hexagonal Zn₃Co₂Zr₃ in P-62m by DFT-r2SCAN => Fermi-level density of states 0.69 per eV per atom
monoclinic HgNa₃As in P2₁/m by DFT-HSE06 => computed smallest valence-to-conduction band separation at the same k-point 0.55 eV, computed band gap in the presence of spin-orbit coupling 0.36 eV, computed lowest direct energy gap with spin–orbit effects 0.52 eV